La₂Cu₆P₃ (space group P6̄2m), (101̄0) surface plane, t_film = 12.4 Å | r2SCAN | surface energy: 0.94 J/m²
Ca₂Ir₂Ni (space group Immm), (100) surface plane, t_film = 10.8 Å | WC (remark: doubtful: it includes the strain energy of another functional's geometry) | surface energy: 1.50 J/m²
Ti₇Cr₆ (space group R3̄m), (101̄1) surface plane, t_film = 4.1 Å | PET-OMat-S (machine-learned potential) | surface energy: 2.17 J/m²
Au₂Cu (space group I4/mmm), (001) surface plane, t_film = 21.9 Å | HSE06 (remark: doubtful: it includes the strain energy of another functional's geometry) | surface energy: 0.78 J/m²
Sc₄PtAu₂Zn (space group R3̄m), (112̄0) surface plane, t_film = 11.7 Å | r2SCAN | surface energy: 1.28 J/m²
Ta₅Rh₄Pt (space group P4/mmm), (110) surface plane, t_film = 6.0 Å | PET-OMat-S (machine-learned potential) | surface energy: 2.47 J/m²
Nb₂Ru₆B (space group Fm3̄m), (111) surface plane, t_film = 4.5 Å | PBEsol | surface energy: 2.91 J/m²
In₅Sn (space group R32), (101̄0) surface plane, t_film = 8.2 Å | LDA (remark: doubtful: it includes the strain energy of another functional's geometry) | surface energy: 0.55 J/m²
Mg₂LaInSi (space group I4mm), (100) surface plane, t_film = 8.8 Å | PET-OMAD-S (machine-learned potential) | surface energy: 0.89 J/m²
MnGaGe (space group I4/mmm), (001) surface plane, t_film = 17.2 Å | SevenNet-0 (machine-learned potential) | surface energy: 0.39 J/m²
BaMo₃Te₃ (space group P6₃/m), (0001) surface plane, t_film = 6.8 Å | PBEsol | surface energy: 0.89 J/m²
RaPo₃ (space group P4/mbm), (100) surface plane, t_film = 8.2 Å | r2SCAN | surface energy: 0.21 J/m²
BeZn₃S₄ (space group I4̄2m), (100) surface plane, t_film = 7.8 Å | HSE06 | surface energy: 1.38 J/m²
GaAlN2 (space group Pna21), (010) surface, 15.7 Å film | revTPSS (remark: doubtful: it includes the strain energy of another functional's geometry) | surface energy: 2.12 J/m²
TiTaMn (space group I4mm), (100) surface plane, t_film = 10.6 Å | r2SCAN | surface energy: 2.14 J/m²
FrYO₂ (space group P6₃/mmc), (112̄0) surface plane, t_film = 8.9 Å | r2SCAN | surface energy: 0.63 J/m²